Computed values

gaseous GeCl2, name: germanium dichloride | ωB97M-V//ωB97X-D3(BJ) | Cl(3p) character of the hole left by vertical ionisation 54 % | Ge(4s) character of the hole left by vertical ionisation 26 % | Ge(4p) character of the hole left by vertical ionisation 18 % | RMS radius of the vertically ionized orbital 2.0 Å
gaseous RhOCl2, name: dichlorooxorhodium | ωB97M-V//ωB97X-D3(BJ) | Cl(3p) character of the hole left by vertical ionisation 57 % | Rh(4d) character of the hole left by vertical ionisation 43 % | RMS radius of the vertically ionized orbital 1.8 Å
gaseous ZrCl4(CO), name: carbonyltetrachlorozirconium | ωB97M-V//ωB97X-D3(BJ) | Cl(3p) character of the hole left by vertical ionisation 98 % | RMS radius of the vertically ionized orbital 2.2 Å
gaseous GeCl4, name: germanium tetrachloride | ωB97M-V//ωB97X-D3(BJ) | Cl(3p) character of the hole left by vertical ionisation 100 % | RMS radius of the vertically ionized orbital 2.2 Å